First-principles data

Hf2CrN3 (Immm) by HISS → computed E_gap 0.00 eV
Ce2O2S (P-3m1, No. 164) by DFT (r2SCAN) → near-Fermi-level density of states (DOS, window half-width ≈ 0.2 eV) 0.935 states/eV per atom, spin polarisation in the vicinity of the Fermi level 99.78 %, largest atomic spin magnetic moment 0.910 Bohr magnetons
cuprite (cuprous oxide) by DFT (r2SCAN) → a-axis length 4.246 angstrom, D_calc 6.208 g/cc, mean nearest-neighbour distance 1.839 angstrom, shortest Cu–neighbor distance in the first coordination shell 1.839 angstrom, distance from Cu to its farthest first-shell neighbor 1.839 angstrom [experiment: a = 4.27 Å (cuprite), density 6 g/cm³ (293 to 298 K)]
ZrHgSe2 (R3m, No. 160) by DFT-PBEsol → volume 26.0 Å3/atom
Zn2MnI6 (P-31m, No. 162) by rVV10 → elastic stiffness c44 5.61 GPa, largest atomic spin magnetic moment 4.483 Bohr magnetons, ν_VRH 0.316
LaZn5P (P4/mmm, No. 123) by HISS+SOC → computed E_gap 0.00 eV
Cs2OsO2F4 (C2/m, No. 12), +2.4% strain along the [001] axis, no transverse cell relaxation by SevenNet-l3i5 (machine-learned potential) → elastic strain energy 0.645 meV/atom, axial stress under uniaxial loading (tensile positive) 0.402 GPa
LaNi2Ge (R-3m, No. 166) by PET-OMat-S (machine-learned potential) → modulus of rigidity (Hill average) 30.91 GPa, E_Hill 83.36 GPa, elastic stiffness c11 169.2 GPa, elastic stiffness c12 75.62 GPa, elastic stiffness c13 55.21 GPa, elastic stiffness c33 128.3 GPa
Cu2CdSnSeTe3 (Cm, No. 8) by HISS → computed lowest direct bandgap 1.092 eV
ordered Ga0.8Al0.2Sb0.4As0.6 (R3m, No. 160) by PET-OMat-S (machine-learned potential) → B0 52 GPa
Rb2K3NaO2Te (Pmm2, No. 25) by DFT (r2SCAN) → volume 33.0 Å3/atom
Al2NP (Pmc2_1, No. 26), -3% (010) biaxial strain by DFT (r2SCAN) (remark: without LO-TO splitting) → highest-frequency Γ mode without LO–TO splitting 710 cm-1
NbSe2H (R3m, No. 160) by r²SCAN+D3(BJ) → harmonic average of the effective mass of holes over crystal directions 1.082 m₀
Ti2Cr (Cmcm, No. 63), -1.5% biaxial strain in (001), no Poisson relaxation by DFT (r2SCAN) → lowest optical-branch frequency at the BZ center (negative for an imaginary mode) 118.2 cm-1
In2AlP3 (P-3m1, No. 164), -3% biaxial strain in (0001), no Poisson relaxation by DFT (r2SCAN) → near-Fermi-level density of states (DOS, window half-width ≈ 0.2 eV) 0.412 states/eV per atom, polarization-averaged intraband plasma energy 5.254 eV, Drude ħω_p (ab-plane component) 5.251 eV, bare c-axis plasma frequency ωp,c 5.258 eV, ρ0λ averaged over transport directions 13.30 10⁻¹⁶ Ω m², ρ0λ within the basal plane 12.98 10⁻¹⁶ Ω m²
Ba3Au2Hg2As4 (P-3m1, No. 164) by DFT-PBEsol → lowest optical-branch frequency at the BZ center (negative for an imaginary mode) 20.63 cm-1